Simulation summary

Task: estimate the r2SCAN meta-GGA result for a Σ27(115) grain boundary in Cu with S at both interstitial site 1 and the loose substitutional site (2-fold supercell).
Answer: segregation energy per defect -0.91 eV, boundary energy γ -0.0700 J m⁻², grain boundary excess volume 1.36 Å and GB resistance-area product (RA) 1.168 fΩ m²